At the DFT-PBEsol level, the (10-10) surface of La2Pd4CdPb in P-3m1 (4.0 Å film) shows a work function Φ of 3.35 eV.

At the PBE+D3 level, the (001) surface of CuS2 in Pa-3 (5.7 Å film) shows a work function Φ of 5.19 eV.

According to SevenNet-l3i5 (machine-learned potential), Zn₂MgCd₃Te₆ in #157 has a mean atomic volume of 33.9 A^3/atom.

At the DFT-PBEsol level, a sheet of PtSnSe₂S₂ shows a formation energy per atom of -0.42 eV/atom.